r²SCAN predicts that a neutral silicon-site vacancy (site 3 of 5) in ordered Si2.5Ge0.5C2 (Cm) (30-atom supercell, elemental reference states) has a formation enthalpy of 4.67 eV. WC predicts that In3GaSb4 (P-43m) has an atomic volume of 33.7 Å^3/atom. SevenNet-0 (machine-learned potential) predicts that TiHfC (R3m) has a compression modulus of 126 GPa. PBEsol predicts that TaAlO4(001) surface (P2/c) (7.3 Å thick) has a ⟨d_NN⟩ of 1.864 Å, a slab thickness between the outermost nuclei of 6.527 Å and a minimum interatomic distance of 1.829 Å. PW91 predicts that L12 Pt3Mn(111) surface (Pm-3m) (11.2 Å thick) has a spin polarization P close to the Fermi level of 6.69 % and a largest on-site spin moment of 4.067 Bohr magnetons. PBE+U gives TiHfZrGeO8 (Pm) (remark: doubtful: it includes the strain energy of another functional's geometry) an energy relative to the composition-weighted average of ZrTi2GeO8 and ZrHf2GeO8 in their Pm forms of 4.717 meV per atom. PBEsol predicts that the (001) surface plane of crocoite (CrPbO4) (3.5 Å thick) (remark: doubtful) has a valence band maximum below the vacuum level of 7.35 eV. PBE predicts that LiGe(110) surface (I41/a) (10.5 Å thick) has a vacuum work function of 3.73 eV.